TASK gives a Ga vacancy near the interface of Al2O3 on Ga-terminated GaAs(001) (3.2 Å into the GaAs from interface 1, the upper cation-terminated (001) face of GaAs against Al2O3, at a site bonded to 4 As) (remark: one site in one model; includes a wider rearrangement of the stack; not converged with the cell's size; the same calculation in HSE06 missed its lab check) a U_eff (q = -1) of 0.19 eV and a U_eff (q = -2) of -0.08 eV.

TASK gives interstitial-type O defect near the interface of a monoclinic HfO2(001) layer on non-crystalline SiO2 (5.1 Å into the monoclinic HfO2 from interface 2, bonded to 3 Hf + 1 O at charge +2, bonded to 3 Hf at charge -2) (remark: one site in one model; the defect moves or rebonds away from this site; the same calculation in HSE06 missed its lab check) a U_eff (q = 0) of 0.92 eV and a U_eff (q = -1) of -0.39 eV.